compound  symmetry  functional  G_Hill [GPa]  Young's modulus (Voigt–Reuss–Hill average) [GPa]  Poisson's ratio (Voigt–Reuss–Hill average)  vL (polycrystal) [km s⁻¹]  S-wave velocity of the polycrystalline material [km s⁻¹]  elastic Debye temperature θD [K]
SrCa5Te6  C2/m, No. 12  PET-MAD-S 1.6 (machine-learned potential)  24.68  61.28  0.241  4.070  2.376  243.7